{"compound": "La3Cu2Zn", "space_group": "P4/mmm", "system": "(110) surface, 5.1 Å film", "method": "HISS", "calculated band gap [eV]": 0.00}
{"compound": "Al₃RuHf₂ (101̄0) surface", "space_group": "P6₃/mmc", "system": "film thickness 9.0 Å", "method": "vdW-DF-cx", "density of states within about 0.2 eV of the Fermi level [states/eV per atom]": 0.820}
{"compound": "GaNa₄I₅ (100) surface", "space_group": "C2/m", "system": "film thickness 13.1 Å", "method": "DFT (PBEsol)", "electron affinity [eV]": 2.16}
{"compound": "Ge₇S₂Se₄Te", "space_group": "Cm", "system": "neutral S vacancy defect (VS) (site 1 of 2), calculated in a cell of 42 atoms", "method": "HSEsol", "calculated widest gap near the Fermi level [eV]": 0.246, "calculated gap between filled and empty levels [eV]": 0.246}
{"compound": "Al₂CuAu₆ (010) surface", "space_group": "Fmmm", "system": "film thickness 11.2 Å", "method": "HSE06 hybrid DFT", "density of states within about 0.2 eV of the Fermi level [states/eV per atom]": 0.246}
{"compound": "HfTiSe3Te", "space_group": "P21/m", "system": "Bi substituting for Ti, 1 in 4", "method": "rVV10", "remark": "doubtful: the average over energy may be far from the value at the Fermi level itself, and can even change the other way", "density of states within about 0.4 eV of the Fermi level [states/eV per atom]": 0.332}
{"compound": "V₆GeSb", "space_group": "Pm3̄", "system": "P substituting for Sb (P_Sb), substitution level 1/4", "method": "r2SCAN meta-GGA", "lattice constant a [Å]": 4.787, "mean distance from the doped site to its 12 nearest neighbours [Å]": 2.593, "change in volume per atom [%]": -2.378}
{"compound": "ScSbSe₃", "space_group": "P2₁/m", "system": "2D sheet, 1-layer-thick film", "method": "BEEF-vdW", "ionization energy [eV]": 5.79}